HSE06 run on GaN (gallium(III) nitride), Li dopant on a Ga site neighboring interstitial F (Li_Ga–F_i), charge -2, spin 1/2, about Cs symmetry, nucleus: Ga with 4 N at 1.93 to 1.98 Å, 1.93 Å from the atom with the most spin, mean of 2 alike (remark: the isotropic part lacks core polarization) finished: ⁶⁹Ga principal hyperfine coupling constant (smallest in magnitude) = -76.4 MHz, intermediate-magnitude principal value of the ⁶⁹Ga hyperfine tensor = -77.8 MHz, ⁶⁹Ga principal hyperfine coupling constant (largest in magnitude) = -82.4 MHz